DFT results

ScSeS in No. 12, neutral scandium monovacancy, 36-atom supercell, elemental reference states
functional: DFT-PBEsol
E_f: 5.89 eV

CsTl2NbTe4 in No. 121
functional: r2SCAN+SOC
calculated lowest direct bandgap: 1.853 eV

Sc3NiCu2 in No. 65, neutral scandium on the copper site, 24-atom supercell, elemental reference states
functional: r2SCAN+rVV10
E_f: 1.74 eV

SnGe2Si9 in No. 8, neutral fluorine in an interstitial position, 36-atom supercell
functional: GFN1-xTB (tight binding)
calculated E_gap (HOMO-LUMO): 0.000 eV